Simulation summary

compound	symmetry	theory	result
Pt12Ga3Sn	P4/mmm	r²SCAN	mean Pt Bader volume 16.7 Å³; mean Ga Bader volume 10.3 Å³; mean Sn Bader volume 13.3 Å³
monoclinic SiCl$_{2}$ (silicon dichloride)	C2/c, monoclinic	r2SCAN+rVV10	mean Si Bader volume 12.5 Å³; mean Cl Bader volume 35.1 Å³
monoclinic AsF$_{8}$Sb	P2$_{1}$/m, monoclinic	r2SCAN+rVV10	mean Sb Bader volume 8.3 Å³; mean As Bader volume 13.7 Å³; mean F Bader volume 15.7 Å³
CsCeAuS3	P21/m	r2SCAN+rVV10	mean Cs Bader volume 37.2 Å³; mean Au Bader volume 22.4 Å³; mean Ce Bader volume 18.4 Å³; mean S Bader volume 30.5 Å³
cubic Cu$_{4}$NbPd	F-43m, cubic	r²SCAN	mean Nb Bader volume 14.0 Å³; mean Pd Bader volume 17.1 Å³; mean Cu Bader volume 11.6 Å³
monoclinic O$_{3}$RbReS	P2$_{1}$/c, monoclinic	r²SCAN	mean Rb Bader volume 26.5 Å³; mean Re Bader volume 13.2 Å³; mean O Bader volume 18.3 Å³; mean S Bader volume 36.6 Å³
C9H7BN10	P-1	r2SCAN+rVV10	mean C Bader volume 10.4 Å³; mean H Bader volume 6.0 Å³; mean B Bader volume 1.5 Å³; mean N Bader volume 14.3 Å³
tetragonal Au$_{4}$CuZn$_{5}$	P4/mmm, tetragonal	r²SCAN	mean Cu Bader volume 12.9 Å³; mean Au Bader volume 19.9 Å³; mean Zn Bader volume 11.5 Å³
Sr12Ti8O27	P-1	r2SCAN+U	mean Sr Bader volume 16.3 Å³; mean Ti Bader volume 7.1 Å³; mean O Bader volume 13.9 Å³
tetragonal Ba$_{2}$Ga$_{7}$Ir	P-4m2, tetragonal	r²SCAN	mean Ba Bader volume 25.4 Å³; mean Ir Bader volume 25.7 Å³; mean Ga Bader volume 20.2 Å³
orthorhombic ZrRuP (zirconium ruthenium phosphide)	Pnma, orthorhombic	r²SCAN	mean Zr Bader volume 13.0 Å³; mean Ru Bader volume 16.7 Å³; mean P Bader volume 16.1 Å³
Be2CoF6	C2/c	r2SCAN+U	mean Be Bader volume 1.3 Å³; mean Co Bader volume 9.4 Å³; mean F Bader volume 14.4 Å³
C4H16Mo4N2O14	P-1	r2SCAN+U+rVV10	mean N Bader volume 10.6 Å³; mean H Bader volume 4.5 Å³; mean Mo Bader volume 9.1 Å³; mean C Bader volume 8.7 Å³; mean O Bader volume 15.6 Å³
ScCoNi	Imma	r²SCAN	mean Sc Bader volume 10.7 Å³; mean Co Bader volume 14.9 Å³; mean Ni Bader volume 15.0 Å³
KCaCoH6	F-43m	r²SCAN	mean K Bader volume 17.1 Å³; mean Ca Bader volume 14.5 Å³; mean Co Bader volume 11.0 Å³; mean H Bader volume 9.2 Å³
Ru3RhAl4	P4/mmm	r²SCAN	mean Ru Bader volume 21.7 Å³; mean Rh Bader volume 21.2 Å³; mean Al Bader volume 4.9 Å³
orthorhombic Al$_{2}$AuY	Cmcm, orthorhombic	r²SCAN	mean Y Bader volume 15.8 Å³; mean Au Bader volume 33.5 Å³; mean Al Bader volume 13.9 Å³
cubic AgCaLaSn	F-43m, cubic	r²SCAN	mean Ca Bader volume 15.2 Å³; mean La Bader volume 25.1 Å³; mean Ag Bader volume 31.5 Å³; mean Sn Bader volume 41.0 Å³
Gd2W3O12	Pba2	r²SCAN	mean Gd Bader volume 14.8 Å³; mean W Bader volume 12.0 Å³; mean O Bader volume 17.8 Å³
orthorhombic Ni$_{2}$SiZr	Cmcm, orthorhombic	r²SCAN	mean Ni Bader volume 14.0 Å³; mean Zr Bader volume 13.2 Å³; mean Si Bader volume 13.4 Å³
triclinic C$_{11}$H$_{15}$N$_{3}$O$_{4}$S	P-1, triclinic	r2SCAN+rVV10	mean C Bader volume 9.6 Å³; mean H Bader volume 6.1 Å³; mean O Bader volume 16.8 Å³; mean N Bader volume 11.0 Å³; mean S Bader volume 5.5 Å³
cubic CZn$_{3}$Zr$_{3}$	Fd-3m, cubic	r²SCAN	mean Zr Bader volume 15.1 Å³; mean Zn Bader volume 17.7 Å³; mean C Bader volume 14.8 Å³
orthorhombic GaTiV$_{4}$	Cmmm, orthorhombic	r²SCAN	mean Ti Bader volume 12.0 Å³; mean V Bader volume 14.0 Å³; mean Ga Bader volume 19.1 Å³
rhombohedral AlFe$_{3}$Ga	R-3m, rhombohedral	r²SCAN	mean Fe Bader volume 14.2 Å³; mean Ga Bader volume 16.1 Å³; mean Al Bader volume 9.6 Å³